Simulation summary

According to r2SCAN, CaYSe2F [P4/nmm] has a Pugh ratio (K/G) of 4.16, a P-wave velocity V_P of 4.31 km s⁻¹, a shear-wave speed c_s of 1.84 km s⁻¹, an average sound speed v_avg of 2.08 km s⁻¹, a characteristic Debye temperature Θ of 218 K and a κ_min of 0.55 W/(m K).

According to r2SCAN, Pd14PtIn [Amm2] has a density of states at the Fermi level with spin-orbit coupling of 1.32 per eV per atom.

According to r2SCAN, CaZn11Ge [C2/m] has a V_zz at the Ca nucleus of 1.02 ×10²¹ V/m², a (V_xx − V_yy)/V_zz at the Ca site of 0.09, a Ca quadrupolar coupling constant C_Q (absolute value) of 1.01 MHz, a highest zero-field quadrupole resonance frequency of the Ca nuclei of 0.216 MHz, a V_zz at the Ge nucleus of -3.69 ×10²¹ V/m² and a (V_xx − V_yy)/V_zz at the Ge site of 0.44.

At the r²SCAN shifted to the HSE06 gap level, Rb2Tl2PdO6 [C2/m] shows a long-wavelength refractive index of 2.21, a high-frequency dielectric constant ε_∞ of 4.90, a n(589 nm) of 2.35, a static electronic birefringence of 0.282, a birefringence at 589 nm of 0.353 and an Abbe number of 11.

According to r²SCAN+rVV10, C2H8MnN10 [P2_1] has an electron band mass of 2.70 m₀.

According to HSE06, CsCdAsO4 [R-3] has a theoretical direct gap E_g^dir of 4.30 eV and a theoretical E_g (with SOC) of 4.10 eV.

At the r2SCAN level, Sr2CuAu2 [Immm] shows a V_zz at the Sr nucleus of -2.66 ×10²¹ V/m², a (V_xx − V_yy)/V_zz at the Sr site of 0.57, a Sr quadrupolar coupling constant C_Q (absolute value) of 19.6 MHz, a highest zero-field quadrupole resonance frequency of the Sr nuclei of 3.18 MHz, a V_zz at the Cu nucleus of 4.75 ×10²¹ V/m² and a (V_xx − V_yy)/V_zz at the Cu site of 0.13.

At the r2SCAN level, Y5Zr4Co4 [I4/m] shows an Y 4d orbital occupancy per atom of 2.1, a normalized first moment of the occupied Y 4d projected density of states about E_F of -1.62 eV, a Zr 4d orbital occupancy per atom of 3.1, a normalized first moment of the occupied Zr 4d projected density of states about E_F of -1.45 eV, a Co 3d orbital occupancy per atom of 7.8 and a normalized first moment of the occupied Co 3d projected density of states about E_F of -2.10 eV.

At the r2SCAN level, LaScMgPt2 [I-4m2] shows a theoretical E_g (with SOC) of 0.00 eV.

At the r2SCAN level, BaLaMg2Sn2 [P-3m1] shows a DOS at E_F of 0.51 per eV per atom.

At the HSE06 level, ScAlV2O6 [P1] shows a max abs(m) in V atomic spheres of 1.54 μB.

According to r²SCAN+U, SnMoO2 [P2/c] has a Sn 5s orbital occupancy per atom of 1.5, a normalized first moment of the occupied Sn 5s projected density of states about E_F of -6.41 eV, a Sn 5p orbital occupancy per atom of 1.8, a normalized first moment of the occupied Sn 5p projected density of states about E_F of -4.06 eV, a Mo 4d orbital occupancy per atom of 4.1 and a normalized first moment of the occupied Mo 4d projected density of states about E_F of -3.57 eV.

At the r2SCAN level, Zr6MoRh [I4/mmm] shows a Zr 4d orbital occupancy per atom of 3.1, a normalized first moment of the occupied Zr 4d projected density of states about E_F of -1.52 eV, a Mo 4d orbital occupancy per atom of 5.5, a normalized first moment of the occupied Mo 4d projected density of states about E_F of -1.54 eV, a Rh 4d orbital occupancy per atom of 8.2 and a normalized first moment of the occupied Rh 4d projected density of states about E_F of -3.10 eV.

According to r2SCAN, Zr4AuZn [P4/mmm] has a real relative permittivity (n² − k²) at 633 nm of 0.78 and an imaginary permittivity ε″ at 633 nm of 24.

According to r2SCAN, RhPt2Zn [P4/mmm] has a maximum ρλ over the transport axes of 7.62 ×10⁻¹⁶ Ω m².

At the r2SCAN level, Mg5AgZn4 [P4/mmm] shows an avg. Bader vol. (Mg) of 6.4 Å^3, an avg. Bader vol. (Ag) of 30.1 Å^3 and an avg. Bader vol. (Zn) of 28.3 Å^3.

According to r²SCAN+U shifted to the HSE06 gap, Ca2La8Cr5Ti5O30 [P-1] has a RI at 589 nm (27° from the c axis) of 1.74, a refractive index at 589 nm for light polarized at 37° to a of 1.87 and a n(589 nm) at 18° from the b axis of 1.96.

At the r2SCAN level, RaGa2As2O7 [R32] shows a valence-band separation E_v1 − E_v2 of 0.01 eV.

According to r2SCAN, Zr3RhPt2Al3 [P-62m] has a real relative permittivity (n² − k²) at 633 nm of 3.5 and an imaginary permittivity ε″ at 633 nm of 28.

According to r2SCAN, Rh3Sn [P6_3/mmc] has a single-crystal elastic constant C11 of 351 GPa, a single-crystal elastic constant C12 of 164 GPa, a single-crystal elastic constant C13 of 144 GPa, a single-crystal elastic constant C33 of 408 GPa and a single-crystal elastic constant C44 of 57.6 GPa.

According to r²SCAN+U, MgNiP4O12 [C2/c] has a single-crystal elastic constant C46 of -4.8 GPa.

According to r2SCAN, MgNbZn2 [P4/mmm] has a shear elastic modulus of 59.4 GPa, a Young modulus of 148 GPa, a Poisson coefficient of 0.25, a ρ of 6.34 g cm⁻³, a bulk modulus (K) of 97.1 GPa and a universal elastic anisotropy (A_U) of 1.8.

At the r²SCAN+U level, BaPr2CuO5 [P4/mbm] shows a local magnetic moment on Cu excluding 4f moments of 0.63 μB.

At the r2SCAN level, Pd2BiTe [Pbcm] shows a density of states at the Fermi level with spin-orbit coupling of 0.42 per eV per atom.

At the r²SCAN shifted to the HSE06 gap level, RbBaPaO4 [I4mm] shows a n_o(589 nm) of 1.85 and a RI at 589 nm (along c) of 1.93.

At the r2SCAN level, the 119Sn nuclear gamma resonance (NGR) spectrum of KCrSnS4 [Pm] shows a Sn isomer shift δ (vs. CaSnO3 or SnO2) of 1.16 mm/s, a Sn quadrupole splitting of 0.14 mm/s, a V_zz at the Sn nucleus of -1.59 ×10²¹ V/m² and a (V_xx − V_yy)/V_zz at the Sn site of 0.67.

According to r2SCAN, Sc4SiSe3 [I4/mmm] has a DOS at E_F of 0.41 per eV per atom.

At the r2SCAN level, Ni2CoSe4 [P-1] shows a V_zz at the Ni nucleus of -2.67 ×10²¹ V/m², a (V_xx − V_yy)/V_zz at the Ni site of 0.88, a Ni quadrupolar coupling constant C_Q (absolute value) of 10.5 MHz, a highest zero-field quadrupole resonance frequency of the Ni nuclei of 5.87 MHz, a V_zz at the Co nucleus of -1.17 ×10²¹ V/m² and a (V_xx − V_yy)/V_zz at the Co site of 0.89.

At the r2SCAN level, Y2ZrPt9 [P4/mmm] shows a maximum ρλ over the transport axes of 17.5 ×10⁻¹⁶ Ω m².

According to r2SCAN, V3Mn8In [P3m1] has a DOS at E_F of 0.76 per eV per atom.

At the r2SCAN level, Zn5GaAl6 [C2/m] shows a maximum ρλ over the transport axes of 7.10 ×10⁻¹⁶ Ω m².

According to r²SCAN+rVV10, C15H10KNO5 [P2_1] has a N quadrupolar coupling constant C_Q (absolute value) of 3.30 MHz and a highest zero-field quadrupole resonance frequency of the N nuclei of 2.51 MHz.